Pb₃GeS₄ [P2₁3]; r²SCAN+rVV10; mean atomic volume: 24.8 Å^3/atom